When Ru3Ge (P2_1) is calculated with r2SCAN meta-GGA, the crystal density is 11.22 g/cm3, the energy relative to the most stable decomposition products is 54 meV/atom, the cohesive energy per atom is 5.77 eV/atom and the Fermi-level density of states is 0.67 per eV per atom.
When quaternary Heusler FeCoRuSi is calculated with r2SCAN+rVV10, the crystal density is 8.57 g/cm3, the energy relative to the most stable decomposition products is 31 meV/atom, the cohesive energy per atom is 5.77 eV/atom and the Fermi-level density of states is 0.22 per eV per atom.